Compound  System  Method  Remark  Initial-state O 1s binding-energy shift (relative to its element's mean in the defect-free film) [eV]  Initial-state O 1s binding-energy shift (relative to the same atom without the defect) [eV]
amorphous In-Ga-Zn oxide (In:Ga:Zn = 1:1:4)  O atom (bonded to 1 Ga and 2 Zn; 3.31 Å from the defect) at interstitial H (charge -1; as H on metal; nearest metals Zn at 1.6 Å, Zn at 2.0 Å, Zn at 2.5 Å, Zn at 2.7 Å and Zn at 3.1 Å)  r²SCAN  not checked against measurements; a learned potential made the glass; usually not the lowest form at this charge; without the cell's charged background, about 0.2 eV higher per unit of positive charge; with the core hole its sign may differ  -0.60  -0.01
amorphous indium gallium zinc oxide with an atomic ratio of In:Ga:Zn = 1:2:1  O atom (bonded to 1 In, 2 Ga and 1 Zn; to 2 Ga and 1 Zn without the defect; 2.41 Å from the defect) at interstitial H (charge -1; as H on metal; nearest metals Ga at 1.7 Å, Zn at 1.7 Å, Ga at 2.5 Å, Zn at 2.7 Å and Ga at 3.0 Å)  r²SCAN  not checked against measurements; a learned potential made the glass; usually not the lowest form at this charge; includes a lasting rearrangement of the glass; without the cell's charged background, about 0.2 eV higher per unit of positive charge; with the core hole its sign may differ  0.40  0.18
amorphous InGaZnO4 with a low mass density of 5.24 g cm⁻³  O atom (bonded to 1 In, 1 Ga and 1 Zn; 3.86 Å from the defect) at interstitial H (charge +1; as a hydroxyl; nearest metals Ga at 2.5 Å, Ga at 2.6 Å, Zn at 2.6 Å, In at 2.7 Å and Ga at 2.9 Å)  r²SCAN  not checked against measurements; a learned potential made the glass; without the cell's charged background, about 0.2 eV higher per unit of positive charge; with the core hole its sign may differ  0.29  0.29
am-Ga2O3  O atom (bonded to 3 Ga; 2.68 Å from the defect) (the lower in shift of 2 such) at an O vacancy holding one H (charge -1; as H on metal; the missing O was bonded to 3 Ga; nearest metals Ga at 1.6 Å, Ga at 1.6 Å, Ga at 2.1 Å, Ga at 3.3 Å and Ga at 3.4 Å)  r²SCAN  not checked against measurements; a learned potential made the glass; metals trap two of the electrons, and in HSE06 such forms are almost never as stable as charge +1; without the cell's charged background, about 0.2 eV higher per unit of positive charge; with the core hole its sign may differ  -0.10  -0.05
amorphous In-Zn oxide (In:Zn = 1:2)  O atom (bonded to 2 In and 2 Zn; 3.01 Å from the defect) at an O vacancy (charge +2; the missing O was bonded to 3 In and 2 Zn; nearest metals Zn at 2.2 Å, In at 2.4 Å, In at 2.4 Å, Zn at 2.4 Å and In at 2.6 Å)  r²SCAN  not checked against measurements; a learned potential made the glass; without the cell's charged background, about 0.2 eV higher per unit of positive charge; with the core hole its sign may differ  -0.08  0.13
In-Ga-O in the amorphous phase (In:Ga at. ratio 1:1)  O atom (bonded to 2 In and 1 Ga; to 3 In and 1 Ga without the defect; 2.29 Å from the defect) at an O vacancy (charge 0; the missing O was bonded to 1 In and 2 Ga; nearest metals Ga at 1.7 Å, Ga at 1.7 Å, In at 2.5 Å, In at 2.9 Å and Ga at 3.2 Å)  r²SCAN  not checked against measurements; a learned potential made the glass; with the core hole its sign may differ  -0.38  -0.67
amorphous indium gallium zinc oxide with an atomic ratio of In:Ga:Zn = 2:3:1  O atom (bonded to 2 Ga and 2 Zn; 3.46 Å from the defect) at an O vacancy holding one H (charge -1; as H on metal; the missing O was bonded to 1 In, 2 Ga and 1 Zn; nearest metals Zn at 1.5 Å, Ga at 1.8 Å, Ga at 2.1 Å, Zn at 2.6 Å and In at 3.6 Å)  r²SCAN  not checked against measurements; a learned potential made the glass; metals trap two of the electrons, and in HSE06 such forms are almost never as stable as charge +1; without the cell's charged background, about 0.2 eV higher per unit of positive charge; with the core hole its sign may differ  -0.01  0.11
amorphous In-Ga-Zn oxide (In:Ga:Zn = 4:2:3)  O atom (bonded to 1 In and 2 Ga; 3.72 Å from the defect) at interstitial H (charge -1; as H on metal; nearest metals In at 1.9 Å, In at 2.1 Å, In at 3.0 Å, Zn at 3.3 Å and Ga at 3.6 Å)  r²SCAN  not checked against measurements; a learned potential made the glass; usually not the lowest form at this charge; without the cell's charged background, about 0.2 eV higher per unit of positive charge; with the core hole its sign may differ  0.11  -0.12